According to r2SCAN, HgGa₂Te₂Se₂ [P1, #1] has a G_VRH of 18.70 GPa, a Hill Young's modulus E_H of 47.32 GPa, a Poisson's ratio (Hill) of 0.266, a v_L (polycrystal) of 3.110 km s⁻¹, an isotropic aggregate V_S of 1.757 km s⁻¹ and a Θ_D (elastic) of 188.3 K. According to HSE06, the (0 0 1) VCr₂Pt₈ surface [Immm, #71] (5.8 Å slab) (remark: doubtful: it includes the strain energy of another functional's geometry) has a surface energy σ of 1.8 J/m2. At the PBEsol level, Pt₃Au₂ [R-3m, #166] shows an electronic density of states near the Fermi level (within about 0.2 eV) of 0.998 states/eV per atom. According to LDA, the (0 0 1) ScMnGe surface [I4/mmm, #139] (13.4 Å slab) has a WF of 3.6 eV. According to LDA, Se substituting for I in NaICl2 [P63/mmc] (1 in 8) (remark: doubtful: it includes the strain energy of another functional's geometry) has a substitutional energy of 1.6 eV. According to r2SCAN, an iridium atom occupying a germanium lattice site (Ir_Ge) in Ti₅Ge₃ [P6₃/mcm, #193] (on 1 of 12 sublattice sites) has an electronic density of states near the Fermi level (within about 0.4 eV) of 0.743 states/eV per atom. According to HSE06, the (110) surface of CaMg2Ir [Cmcm] (11.7 Å film) has a WF of 3.5 eV. According to r2SCAN, a neutral Co vacancy in CoAgCu4 [P4mm] (54-atom cell) has an electronic density of states near the Fermi level (within about 0.4 eV) of 0.416 states/eV per atom, a spin polarization near E_F of -28.60 %, a cell spin magnetic moment of 13.85 Bohr magnetons and a maximum atom-resolved spin moment of 1.913 Bohr magnetons. At the HSE06 level, neutral antisite strontium on the platinum sublattice (Sr_Pt) (4-fold site) in Sr₂Pt₃AuAs₄ [P-4m2, #115] (40 atoms per supercell, pure elements as reference) (remark: doubtful: it includes the strain energy of another functional's geometry) shows an E_f of -0.2 eV. At the rMS-RPBEl level, Mg₂B [C2/m, #12] shows a ΔE_f of 0.0 eV per atom. According to OFR2, neutral antisite gallium on the arsenic sublattice (Ga_As) (site 1 of 3) in Ga₃As₂Sb [P-4m2, #115] (24 atoms per supercell, pure elements as reference) (remark: doubtful: it includes the strain energy of another functional's geometry) has an E_f of 1.6 eV. At the PBEsol level, Re substituting for Zn in ZnTe [P6422] (1 in 12) shows a cell spin magnetic moment of 1 Bohr magnetons and a maximum atom-resolved spin moment of 0.652 Bohr magnetons. At the TM level, the (1 1 0) GaGe₂Bi surface [I-42d, #122] (8.5 Å slab) shows an electronic density of states near the Fermi level (within about 0.2 eV) of 0.207 states/eV per atom. According to r2SCAN, TaIrNiZn [I-4m2, #119] has an a-axis length of 3.902 angstrom, a lattice constant c of 7.285 angstrom, a theoretical density of 14.89 g/cm3, a ⟨d_NN⟩ of 2.669 angstrom and a shortest interatomic distance of 2.669 angstrom. According to r2SCAN, a neutral barium vacancy (V_Ba) (6-fold site) in Ba₂Ta₂O₇ [Cmcm, #63] (44 atoms per supercell, pure elements as reference) has an E_f of 11.1 eV. At the r2SCAN+SOC level, Nb₄WSi₃ [I4/mcm, #140] shows a calculated band gap of 0.0 eV. According to HSE06, a ruthenium atom occupying a titanium lattice site (Ru_Ti) in beta-aluminum titanate [Cmcm, #63] (on 1 of 6 sublattice sites) has an a-axis length of 3.603 angstrom, a b lattice parameter of 9.352 angstrom, a lattice constant c of 9.634 angstrom, a ⟨d_NN⟩ (dopant site, 6-fold coordination) of 1.980 angstrom and a volume change per atom of 0.447 %. At the SG4 level, Sn6GeSi5 [Pm] shows an electronic density of states near the Fermi level (within about 0.4 eV) of 0.095 states/eV per atom. At the BLYP level, a selenium atom occupying a nitrogen lattice site (Se_N) in Al₆C₃N₂ [R-3m, #166] (on 1 of 8 sublattice sites) (remark: doubtful: it includes the strain energy of another functional's geometry) shows a substitutional energy of 3.6 eV. At the PBEsol level, a neutral scandium vacancy (V_Sc) in MgSc₂Al₉ [P4/mmm, #123] (48 atoms per supercell, pure elements as reference) shows an E_f of 2.3 eV. At the HSE06 level, a tantalum atom occupying a hafnium lattice site (Ta_Hf) in MnHfF₆ [Fm-3m, #225] (on 1 of 4 sublattice sites) (remark: doubtful: it includes the strain energy of another functional's geometry) shows a substitutional energy of 4.5 eV. According to HSE06, the (010) surface of Au8CuGe2 [C2/m] (10.6 Å film) (remark: doubtful: it includes the strain energy of another functional's geometry) has a surface energy σ of 0.8 J/m2. At the PBEsol level, the (11-20) Li₂MgZnN₂ surface [R3m, #160] (5.2 Å slab) shows an ionization potential (IP) of 3.8 eV. At the TM level, the (1 0 0) InGa₄As₂Sb₃ surface [I-4m2, #119] (8.5 Å slab) shows an ionization potential (IP) of 4.5 eV. According to HSE06, a chlorine atom occupying an oxygen lattice site (Cl_O) (4-fold site) in BaCaRu₂O₈ [P-1, #2] (on 1 of 24 sublattice sites) has an a-axis length of 5.450 angstrom, a lattice constant c of 22.70 angstrom, a d_avg (doped site to nearest atom) of 2.237 angstrom and a volume change per atom of 2.798 %. At the PBEsol level, a neutral zirconium vacancy (V_Zr) in HfZrAu₂Ge₄ [P4mm, #99] (32 atoms per supercell, pure elements as reference) shows an E_f of 3.4 eV. At the vdW-DF2 level, a neutral Cr-on-Te antisite (next to 2 Cr and 1 V) in InCr3VTe8 [R3m] (26-atom cell) shows an electronic density of states near the Fermi level (within about 0.4 eV) of 0.391 states/eV per atom, a spin polarization near E_F of 73.17 %, a cell spin magnetic moment of 27.64 Bohr magnetons and a maximum atom-resolved spin moment of 3.845 Bohr magnetons. According to PBEsol, the (1 0 0) InGa₂As₂Sb surface [Imm2, #44] (4.2 Å slab) has an ionization potential (IP) of 5.1 eV. According to HSE12, Au₇Ag₂ [P-31m, #162] has an electronic density of states near the Fermi level (within about 0.4 eV) of 0.226 states/eV per atom. At the PBEsol level, Fe substituting for B (6-fold site) in alpha-B [R-3m] (1 in 48) (remark: doubtful: the moment doesn't fit the electron count, so bands are partly filled on this k-mesh) shows a cell spin magnetic moment of 0.790 Bohr magnetons and a maximum atom-resolved spin moment of 0.441 Bohr magnetons. According to r2SCAN, a neutral oxygen vacancy (V_O) (next to 1 Fe and 1 Ta) in Ba₃FeTa₂O₉ [P-3m1, #164] (30 atoms per supercell) has an electronic density of states near the Fermi level (within about 0.4 eV) of 0.134 states/eV per atom, a spin polarization near E_F of -41.05 %, a cell spin magnetic moment of 7.439 Bohr magnetons and a maximum atom-resolved spin moment of 3.555 Bohr magnetons. At the r2SCAN level, the (1 0 0) YSc₂N₃ surface [Cmcm, #63] (17.1 Å slab) shows a calculated band gap of 1.1 eV.